Computed values

crystal & theory & remark & enthalpy change from reactants to products at 298 K [kJ mol⁻¹] & ΔGr at 1 bar and 100 °C [kJ mol⁻¹] & ΔGr at 1 bar and 200 °C [kJ mol⁻¹] & ΔGr at 1 bar and 300 °C [kJ mol⁻¹] & ΔGr at 1 bar and 400 °C [kJ mol⁻¹] \\
\hline
reaction of Ti(CH₃)Cl₃ with SiHCl₃ to form Ti(SiCl₃)Cl₃ and CH₄ in the gas phase & ωB97M-V//ωB97X-D3(BJ) & not checked against measurements & -1.7 & 11.2 & 16.6 & 22.5 & 28.7 \\